First-principles data

LaSbTe [#129], (001) surface, slab: large / the study of adsorption in BEEF-vdW (on RPBE's structures) / σ_BEEF-vdW(ΔE_ads(O)) 0.31 eV